Calculated properties

formula, case, theory, remark, "dTS(Ru-N), breaking bond [angstrom]", "ν‡ (magnitude of the imaginary frequency, fixed slab) [cm^-1]", ΔZPE‡ (forward) [eV]
reaction Ru(Me-amd)2(CO)2* → Ru(Me-amd)(CO)2* + Me-amd* on Al-terminated RuAl(100) precovered with 14.9 Al per nm², "1.61 nm² cell, Me-amd: N,N'-dimethylacetamidinate", rev-vdW-DF2, the surface itself rearranges; the layer is metastable; DFT didn't follow the whole path, 2.19, 124, -0.10